First-principles data

GGA-PBE gives double perovskite K2AgSbCl6 a calculated E_gap of 1.29 eV.

HSE06@PBE predicts that MgZnHgTe3 (Imm2) has a calculated E_gap of 1.54 eV.